| Crystal | Space group | System | Functional | ΔEf [eV] |
|---|---|---|---|---|
| trigonal ordered GaTe0.5Se0.5 | No. 156 | neutral Ga interstitial (Ga_{i}), 48 atoms per supercell, pure elements as reference | PET-OMat-S+D3(BJ) (machine-learned potential) | 0.81 |